Computed values

Compound & Space group & Functional & Result \\
\hline
AuCo3Zr8 & C222 & r²SCAN & plasma frequency 2.16 eV; rms Fermi velocity 1.72 ×10⁵ m/s; resistivity times mean free path 19.9 ×10⁻¹⁶ Ω m²; lowest plasma frequency 1.92 eV; highest plasma frequency 2.38 eV; resistivity times mean free path along best axis 17.2 ×10⁻¹⁶ Ω m² \\
KI2Br6 & C2/c & r²SCAN+rVV10 & states at Fermi level with spin-orbit coupling 0.29 per eV per atom \\
NaSr2OsO6 & P21/c & HSE & sizes of the largest moments within atomic spheres (Os) 0.43 μB \\
PuCaO4 & R-3m & HSE & theoretical least direct gap 1.85 eV \\